DFT results

Formula	Space group	Case	Theory	Computed E_gap [eV]
trigonal SrMgZnF₆	P312, #149	+1% (0001) biaxial strain, out-of-plane dimension fixed	DSH	11.8
rhombohedral ScIn₂Al₂N₅	R3m, #160	R3m configuration, 30% heteroatomic pairs	HSE06	1.9